At the HSE06 level, an O vacancy with added H near the interface of SiO2 on the polar faces of 4H-SiC (0.7 Å into the amorphous SiO2 from interface 2, the C face, (000-1), of 4H-SiC against SiO2) (remark: one site in one model; not checked against measurements) shows a passivation reaction energy (negative if exothermic) exchanging atoms with H2 molecules (Fermi level at mid-gap of 4H-SiC) of 0.00 eV.